Computed values

Cu2GaAlTe4 [I-4], -1.2% [100] uniaxial strain
functional: MACE-MPA-0+D3(BJ) (machine-learned potential)
total energy per atom referenced to zero strain: 0.459 meV/atom
σ_uniaxial (tensile > 0): -0.444 GPa

CoCu [R-3m], +0.75% uniaxial strain along [11-20]
functional: MACE-MPA-0 (machine-learned potential)
total energy per atom referenced to zero strain: 0.440 meV/atom
σ_uniaxial (tensile > 0): 1.615 GPa

Sn4SSe3 [Pm], -1% uniaxial strain along [001]
functional: rev-vdW-DF2
total energy per atom referenced to zero strain: 0.467 meV/atom
σ_uniaxial (tensile > 0): -0.542 GPa

ZnTe [P63mc], +1% [0001] uniaxial strain
functional: Stillinger-Weber (force field)
total energy per atom referenced to zero strain: 0.534 meV/atom
σ_uniaxial (tensile > 0): 0.615 GPa